Computed values

Q: What does r2SCAN+D3(BJ) give for a two-dimensional (2D) nanosheet of Lu$_{2}$SnCl$_{2}$ (space group P$\bar{3}$m1) (1 layer)?
A: The cleavage energy E$_{cl}$ is 0.25 J/m².

Q: What does PBEsol give for Ir substituting for Co (next to 9 Co and 3 Mo) in MoCo5 (space group P-62m) (1 in 30) (remark: doubtful: two programs disagree under PBEsol)?
A: The net spin magnetic moment per cell is 22.64 μB.

Q: What does r2SCAN give for the (110) face of Ta$_{3}$W$_{2}$Ru (space group P4/mmm) (9.0 Å film)?
A: The E$_{vac}$ − E$_{F}$ is 4.71 eV.

Task: estimate the HSEsol result for BaCaZnS$_{3}$ (space group Cmcm).
Answer: calculated largest E$_{g}$ near the Fermi energy 3.032 eV and calculated highest occupied to lowest unoccupied eigenvalue gap 3.032 eV

Q: What does mBEEF give for the (101) face of TaIr (space group I4$_{1}$/amd) (10.6 Å film)?
A: The E$_{vac}$ − E$_{F}$ is 4.93 eV.

Q: What does PBEsol give for a neutral Te vacancy (next to 4 Cd) in Cd3Hg2Se2Te3 (space group Cm) (30-atom cell, from the pure elements)?
A: The formation energy E$_{f}$ is 2.44 eV.

Task: estimate the PET-OMat-S (machine-learned potential) result for the (010) surface of AgCuO2 (space group P21/c) (8.2 Å film).
Answer: surface energy σ 0.89 J/m²

Task: estimate the HSE06 result for the (100) face of ScPt$_{2}$Si$_{2}$ (space group P4/nmm) (7.7 Å film).
Answer: E$_{vac}$ − E$_{F}$ 4.53 eV

Task: estimate the DD-r2SCANH result for arsenic at the sulfur position (AsS) (site 5 of 6) in NaP$_{2}$SbS$_{6}$ (space group P2$_{1}$) (1 in 24) (remark: doubtful).
Answer: calculated largest E$_{g}$ near the Fermi energy 2.080 eV

Q: What does HSEsol give for the (110) face of CaZnP (space group C2/m) (7.4 Å film)?
A: The E$_{vac}$ − E$_{VBM}$ is 3.92 eV.

Q: What does LDA give for the (11-20) surface of MgZn3Te4 (space group P3m1) (8.7 Å film)?
A: The E$_{vac}$ − E$_{CBM}$ is 3.48 eV.

Q: What does r2SCAN+D4 give for antimony at the tellurium position (SbTe) (4-fold site) in K$_{2}$Te$_{5}$ (space group C2/m) (1 in 20)?
A: The substitution energy is 0.73 eV.

Q: What does vdW-DF2 give for yttrium at the lead position (YPb) in scrutinyite (PbO$_{2}$) (1 in 8)?
A: The net spin magnetic moment per cell is 1 μB and the maximum spin magnetic moment on a single atom is 0.096 μB.

Q: What does RPA@r2SCAN give for Ta$_{3}$W$_{5}$ (space group R32)?
A: The ΔH$_{f}$ is 0.07 eV atom⁻¹.

Q: What does r2SCAN+rVV10 give for a neutral Ni vacancy (site 3 of 4) in Y3Ni8Ag (space group Cm) (36-atom cell)?
A: The DOS near E$_{F}$ (about ±0.4 eV) is 0.779 states/eV per atom.

Task: estimate the optPBE-vdW result for zinc at the aluminum position (ZnAl) (site 3 of 3) in Y$_{2}$RhAl$_{8}$ (space group P4/mmm) (6.25% Zn).
Answer: DOS near E$_{F}$ (about ±0.4 eV) 0.306 states/eV per atom